CoMn in R-3m, [11-20]–[0001] shear strain: +3.6% by DFT-PBEsol → density of states within about 0.2 eV of the Fermi level 1.680 states/eV per atom, mean Fermi velocity 3.181 10⁵ m/s
ZrMoSeTe3 in P3m1 by DFT-PBEsol → density of states within about 0.2 eV of the Fermi level 0.314 states/eV per atom
CoFe in Amm2, +2.4% biaxial strain in the (100) plane by DFT-PBEsol → density of states within about 0.2 eV of the Fermi level 0.941 states/eV per atom, spin polarisation near the Fermi level -62.57 %, largest spin moment on one atom 2.651 μB, mean in-plane stress, positive in tension 8.784 GPa; vs experimental value: unstrained CoFe (Pm-3m): ordered moment = 2.9 μB (for Fe, ordered alloy, neutron diffraction and magnetometer)
BaCu3O4 in Cmmm, +3% equibiaxial strain in (001), other strain components zero by DFT (LDA) → density of states within about 0.2 eV of the Fermi level 0.394 states/eV per atom, mean in-plane stress, positive in tension 11.10 GPa
Ti2W3 in Fmmm, under biaxial strain of -2.25% in the (010) plane by SCAN → density of states within about 0.2 eV of the Fermi level 1.024 states/eV per atom
V3S4Se2 in P-3m1, uniaxial [11-20] strain of +1.5% by PBE+D2 → density of states within about 0.2 eV of the Fermi level 0.746 states/eV per atom, spin polarisation near the Fermi level 0.63 %, largest spin moment on one atom 0.265 μB
Al2B2N3P in R3m by DFT (LDA) → density of states within about 0.2 eV of the Fermi level 0.065 states/eV per atom
B2 nitinol by DFT-r2SCAN → density of states within about 0.2 eV of the Fermi level 1.250 states/eV per atom, mean Fermi velocity 3.638 10⁵ m/s
EuMg2Sb2 in P-3m1 by DFT-r2SCAN (remark: doubtful) → density of states within about 0.2 eV of the Fermi level 0.201 states/eV per atom, spin polarisation near the Fermi level 95.55 %
LiRhPtBi in F-43m, at 6 gigapascals by DFT-PBE (remark: doubtful: the average over energy may be far from the value at the Fermi level itself, and can even change the other way) → density of states within about 0.2 eV of the Fermi level 0.897 states/eV per atom
Mn2Ni4InGa in R-3m by DFT-r2SCAN → density of states within about 0.2 eV of the Fermi level 0.678 states/eV per atom, spin polarisation near the Fermi level -47.06 %, largest spin moment on one atom 3.756 μB
Hf3TiN4 in Pm-3m, +2.4% uniaxial strain along [111], other dimensions held by DFT-r2SCAN → density of states within about 0.2 eV of the Fermi level 0.366 states/eV per atom